Computed values

Task: estimate the rev-vdW-DF2//r2SCAN+rVV10 result for WF$_{6}$ adsorbed on chlorinated α-Al$_{2}$O$_{3}$(0001) bearing 5.1 terminal Cl and 5.1 bridging OH per nm² (adsorbed without dissociation, 0.73/nm²) (remark: not checked against measurements; at best metastable, as a reacted form is lower in r2SCAN+rVV10).
Answer: adsorption energy (negative if bound) -0.15 eV

Task: estimate the optB88-vdW//rev-vdW-DF2 result for N$_{2}$H$_{4}$* on PF$_{3}$-precovered Ru(0001), 2.9 PF$_{3}$ nm⁻² (supercell area of 1.02 nm²) (remark: the same calculation in rev-vdW-DF2 missed its lab check on clean surfaces).
Answer: adsorption energy (negative if bound) -2.02 eV and change in adsorption energy from the clean surface (positive if weaker) -0.34 eV

Q: What does rev-vdW-DF2//r2SCAN+rVV10 give for EtOH adsorbed on bare β-Si3N4(10-10) (adsorbed without dissociation, 0.76/nm²) (remark: not checked against measurements; a bond of the surface opens)?
A: The adsorption energy (negative if bound) is -1.91 eV.

Q: What does RPBE-D3//r2SCAN+rVV10 give for Pt(MeCp)Me3 adsorbed on bare hexagonal La2O3(0001) (adsorbed without dissociation, 0.83/nm²) (remark: not checked against measurements)?
A: The adsorption energy (negative if bound) is -0.69 eV.

Task: estimate the r2SCAN+rVV10//rev-vdW-DF2 result for the Rh(C$_{2}$H$_{4}$)$_{2}$(acetylacetonato) complex on Rh(111) pre-dosed with 7.6 O per nm² (1.57 nm² cell, acac: acetylacetonate) (remark: the same calculation in rev-vdW-DF2 missed its lab check on clean surfaces; the layer has a lower arrangement that the search missed; the slab's lower magnetic state isn't used).
Answer: adsorption energy (negative if bound) -1.89 eV

Task: estimate the r2SCAN+rVV10 result for CO on F/H-terminated AlN(10-10) (one F atop every surface Al, one H atop every surface N) (adsorbed without dissociation, 1.08/nm²) (remark: not checked against measurements).
Answer: adsorption energy (negative if bound) -0.26 eV

Task: estimate the optB88-vdW//rev-vdW-DF2 result for CO adsorbed on the Ir(211) surface precovered with 5.5 × 10^14 O atoms/cm² (supercell area of 1.09 nm²) (remark: the same calculation in rev-vdW-DF2 missed its lab check on clean surfaces).
Answer: adsorption energy (negative if bound) -1.94 eV and change in adsorption energy from the clean surface (positive if weaker) 0.46 eV

Q: What does r2SCAN+rVV10//rev-vdW-DF2 give for SiH$_{2}$I$_{2}$ adsorbate on delta-Ni$_{2}$Si(100) indexed with b < a < c, Ni termination, precovered with CH$_{2}$CHCH$_{2}$ at 2.9 nm⁻² (supercell area of 1.05 nm²) (remark: the same calculation in rev-vdW-DF2 missed its lab check on clean surfaces; the layer rearranges into a higher form than its reference, and a lower one may exist; it may split as it lands)?
A: The adsorption energy (negative if bound) is -1.64 eV.